crystal, symmetry, case, theory, result
Ag2Se, P212121, (101) surface, r²SCAN+rVV10, E_vac − E_VBM 5.43 eV
GaOF, P41212, -, r2SCAN meta-GGA, formation enthalpy -2.44 eV atom⁻¹
Ti4CN3, Pm-3m, spin-orbit: if heavy, r2SCAN meta-GGA, "ρ(300 K) for 8 nm × 8 nm wire (r2SCAN, SOC-corrected where applicable) 23.5 micro-ohm cm"
HfZr5N5, C2/m, (010) surface, r2SCAN meta-GGA, surface energy per unit area 1.65 J m-2